Calculated properties

PET-OMat-S (machine-learned potential) predicts that a (100) slab of strontium manganese antimonide SrMnSb2 [P4/nmm, No. 129] (film thickness 8.7 Å) (remark: not the ground state) has a surface formation energy of 0.38 J m⁻². MACE-MPA-0 (machine-learned potential) predicts that Sr2Pb4Te3Se3 [C2/m, No. 12] has a V/N of 33.6 Å^3/atom. LDA predicts that a neutral vacancy on the Ge sublattice (V_{Ge}) (next to 1 Si and 3 Sn) in ordered Si0.5Ge0.1875Sn0.3125 [P1, No. 1] (32-atom supercell) has a calculated energy gap between occupied and unoccupied states of 0.000 eV. v2-sregTM gives the Sc-Cu-Al compound ScCu2Al3 [P6/mmm, No. 191] a DOS within ~0.4 eV of EF of 0.299 states/eV per atom. LDA predicts that a sheet of rhombohedral CrCl3 [R-3] (2 layers) has an IP of 6.62 eV. r²SCAN gives Sb substituting for Co in TaCo2Al [Fm-3m] (1 in 16) an energy of substitution of 3.86 eV. SevenNet-0 (machine-learned potential) gives a neutral F interstitial in Pt3TeS3Se2 [P3m1] (36-atom cell, from the pure elements) (remark: doubtful: it includes the strain energy of another functional's geometry) a ΔEf of -0.80 eV. vdW-DF3-opt1 gives a 2D sheet of GaAlSeS [P3m1, No. 156] (2-layer) (remark: doubtful) a CBM depth below vacuum of 3.64 eV.